DFT results

HSE06 hybrid DFT run on trigonal Te (P3₁21, No. 152), interstitial argon finished: Ar–Te nearest-neighbour bond length for charge 0 = 3.10 Å